First-principles data

We ran PET-MAD-S 1.6 (machine-learned potential) on a (101)-oriented Sr₄Zn surface (I4/m, no. 87) (t_film = 14.9 Å) and found that its surface energy is 0.53 J/m².
When the (11-20) surface of Ga2AlBAs4 (R3m) (7.7 Å film) is calculated with r2SCAN, the surface energy is 0.60 J/m².
We ran PBEsol on a (11-20)-oriented CoCu₂Al₃ surface (P3m1, no. 156) (t_film = 4.1 Å) and found that its surface energy is 1.66 J/m².
We ran r2SCAN on the (100) surface of ScRu4Sn3 (I4/mmm) (9.0 Å film) and found that its surface energy is 1.65 J/m².
When a (100)-oriented IrPdGe surface (P4/nmm, no. 129) (t_film = 5.8 Å) is calculated with MACE-MPA-0 (machine-learned potential), the surface energy is 1.51 J/m².
When the (110) surface of Cu3AsTe4 (Pmn21) (10.9 Å film) is calculated with PBEsol, the surface energy is 0.35 J/m².
We ran PBEsol on a (110)-oriented Co₃CuAl₄ surface (P4/mmm, no. 123) (t_film = 6.0 Å) and found that its surface energy is 2.17 J/m².
We ran HSE06 on a (100)-oriented HfPd₂Cu surface (I4/mmm, no. 139) (t_film = 5.9 Å) (remark: doubtful: it includes the strain energy of another functional's geometry) and found that its surface energy is 2.02 J/m².